Computed values

1. α-CaB2H8 (Fddd): hybrid DFT (HSE06) theoretical widest gap near the Fermi level 6.362 eV, theoretical gap between filled and empty levels 6.362 eV
2. karrooite (MgTi2O5) (Cmcm): LC-ωPBE theoretical widest gap near the Fermi level 10.19 eV, theoretical gap between filled and empty levels 10.19 eV; vs expt.: band gap = 3.6 eV (298 K)
3. ordered In0.75Al0.25Sb (C2), Al_Sb^× defect (next to 2 Al and 2 In), 48-site supercell: hybrid DFT (HSE06) (remark: doubtful: the k-mesh, or the interpolation on it, may be too coarse) theoretical widest gap near the Fermi level 0.555 eV
4. Ca4PBr5 (C2/m): BLYP+D3 theoretical widest gap near the Fermi level 2.183 eV, theoretical gap between filled and empty levels 2.183 eV
5. ordered In0.6Al0.4As0.2Sb0.8 (C2): hybrid DFT (HSE06) theoretical widest gap near the Fermi level 0.971 eV, theoretical gap between filled and empty levels 0.971 eV
6. ordered In0.4Ga0.6P0.8As0.2 (Imm2): hybrid DFT (HSE06) theoretical widest gap near the Fermi level 1.687 eV, theoretical gap between filled and empty levels 1.687 eV
7. TlCuZrSe3 (Cmcm), neutral Se vacancy (4-fold site), 36-atom cell: DFT (LDA) theoretical widest gap near the Fermi level 0.604 eV, theoretical gap between filled and empty levels 0.604 eV
8. In2AlP3 (Pm): vdW-DF-C09 theoretical widest gap near the Fermi level 1.353 eV, theoretical gap between filled and empty levels 1.353 eV
9. lanthanum yttriate (LaYO3) (P6/mmm): r2SCAN0 theoretical widest gap near the Fermi level 4.168 eV, theoretical gap between filled and empty levels 4.168 eV
10. monoclinic iron(III) arsenate (P2_1/c): AM05 (remark: not the ground state) theoretical widest gap near the Fermi level 0.519 eV, theoretical gap between filled and empty levels 0.519 eV
11. BaSrNiMoO6 (F-43m): HSEsol theoretical widest gap near the Fermi level 3.005 eV, theoretical gap between filled and empty levels 3.005 eV, largest spin moment on one atom 1.720 μB
12. ordered W0.5Mo0.5S1.5Se0.5 (Imm2): HSE06+D3(BJ) theoretical widest gap near the Fermi level 1.035 eV, theoretical gap between filled and empty levels 1.035 eV
13. Li2AlBS4 (I-4), Be_B defect, 1 in every 8 substituted: hybrid DFT (HSE06) (remark: doubtful: the moment doesn't fit the electron count, so bands are partly filled on this k-mesh) theoretical widest gap near the Fermi level 3.850 eV, theoretical gap between filled and empty levels 0.000 eV, net spin moment of the cell 0.750 μB, largest spin moment on one atom 0.071 μB
14. ordered Sn1.5Si1.5N4 (P-6), Bi_Si defect, 1 in every 6 substituted: TASK (remark: doubtful) theoretical widest gap near the Fermi level 0.516 eV
15. LuH2O2Cl (Pnma), N substituting for O (site 1 of 2), 1 in 16: DD-RSH-CAM (remark: doubtful) theoretical widest gap near the Fermi level 4.771 eV
16. Sr6ZrO8 (Fm-3m): DD-RSH-CAM theoretical widest gap near the Fermi level 6.702 eV, theoretical gap between filled and empty levels 6.702 eV